Computed values

PW91 gives cubic monostrontium ruthenate a net magnetization of 0.28 μ_B/atom. Experiment gives SrRuO3 (perovskite) a saturation moment per atom of 0.32 μB (approximate, ground state).
DFT (PBE) gives Ta2NbSi6 (tantalum niobium silicide) (space group C222) (biaxially strained by -1.6% in the (100) plane) a computed energy gap of 0.00 eV.
PBE+D3(BJ) gives AsGaSe2Te (space group R3m) a volume per atom of 23.6 Å3/atom.
GFN1-xTB (tight binding) gives alpha-gallium sesquioxide (space group R-3c) (biaxially strained by -2.4% in the (0001) plane) an E(ε) − E(0) of 11.72 meV/atom and a mean biaxial stress (tension positive) of -7.719 GPa.